tetragonal MgFeSn4 (space group I4/mcm) by r2SCAN → stiffness coefficient c11 116 GPa, stiffness coefficient c12 22.6 GPa, stiffness coefficient c13 29.4 GPa, stiffness coefficient c33 108 GPa, stiffness coefficient c44 29.5 GPa, stiffness coefficient c66 42.2 GPa
tetragonal potassium tetrafluoroargentate (space group I4/mcm) by r2SCAN → average electron effective mass 6.90 mₑ